mBEEF run on CoCu3Al6 (P3m1) finished: E_form = -0.4 eV atom⁻¹
PBEsol run on LaBiO3 (P-3m1) finished: hole effective mass (harmonic mean over directions) = 1.850 m_0
HSE12 run on ditantalum nitride (Ta2N) (P-31m), -1.2% axial strain in the [1-100] direction finished: electronic density of states near the Fermi level (within about 0.2 eV) = 0.237 states/eV per atom, strain energy Es = 2.436 meV atom⁻¹, uniaxial stress (tension positive) = -5.003 GPa
HSE06 run on InAl4P4Sb (R3m), (0001) biaxial strain, ε = +1% finished: εzz (z normal to the (0001) plane) = -0.508 %
LDA run on TiCo4Pt (F-43m), -1.5% biaxial strain in the (111) plane finished: net spin moment = 0.8 μB/atom
LAK run on Na2ScBiSe2S2 (P2/m), +1% biaxial strain in the (001) plane (remark: doubtful) finished: electron band mass = 0.87 m_0
HSE06+D3(BJ) run on VHfNbS6 (R3) finished: net spin moment = 0.2 μB/atom
HSE06 run on PbGe3Te4 (R3m), at 1 GPa finished: calculated minimum direct energy gap = 0.921 eV, median optical excitation energy = 2.513 eV
optB88-vdW run on C22H25Br2NO2S2Pb (P-1) (remark: doubtful: it includes the strain energy of another functional's geometry) finished: E_form = -0.1 eV atom⁻¹
r2SCAN run on AlBiSe (Pnma) finished: hole effective mass (harmonic mean over directions) = 0.276 m_0, median optical excitation energy = 3.931 eV
HSE06 run on orthorhombic AgCNS, (001) in-plane biaxial strain of +3%, no out-of-plane cell relaxation finished: calculated minimum direct energy gap = 3.476 eV
vdW-DF2 run on TaAu6Ni (P4/mmm) finished: electronic density of states near the Fermi level (within about 0.4 eV) = 1.298 states/eV per atom
PBEsol run on Ni2Cu4Al (R3m) finished: average volume per atom = 11 Å^3/atom
PBEsol run on VAl4 (I4/m) finished: average volume per atom = 15 Å^3/atom
HSE06 run on Sr2AuO2I (R-3m), lattice fixed to that of Ba2AuO2I finished: calculated minimum direct energy gap = 3.702 eV
PET-OMat-S (machine-learned potential) run on NpPSe (P4/nmm) (remark: without LO-TO splitting) finished: highest-frequency Γ mode without LO–TO splitting = 312 cm^-1
r2SCAN run on Pb2MgSi2O7 (P-421m) finished: hole effective mass (harmonic mean over directions) = 2.561 m_0, Hill shear modulus = 38.55 GPa, modulus of elasticity (Hill average) = 99.84 GPa, second-order elastic constant C11 = 134.2 GPa, second-order elastic constant C12 = 62.86 GPa
rev-vdW-DF2 run on Mn2CrTe6 (C2/m) finished: electronic density of states near the Fermi level (within about 0.2 eV) = 0.470 states/eV per atom, spin polarization P close to the Fermi level = 18.76 %, maximum local spin moment = 3.042 Bohr magnetons
r2SCAN run on Zr6AlSnC2 (Fm-3m) finished: electronic density of states near the Fermi level (within about 0.2 eV) = 0.563 states/eV per atom
PET-OMat-S (machine-learned potential) run on Cu2BiBSe4 (Ama2) (remark: without LO-TO splitting) finished: highest-frequency Γ mode without LO–TO splitting = 531 cm^-1
HSE06 run on Hf5Bi4 (I4/m) finished: electronic density of states near the Fermi level (within about 0.2 eV) = 0.761 states/eV per atom
r2SCAN+rVV10 run on C16Co3CrNO14 (P21/m), at 6 GPa finished: average volume per atom = 12 Å^3/atom
r2SCAN run on ordered Si0.5Ge2.5N4 (Pm), applied [001]–[010] shear of +3.6% finished: electron band mass = 0.29 m_0
GW (G0W0@r2SCAN) run on NaBaHgBi (F-43m) finished: calculated energy band gap = 1.2 eV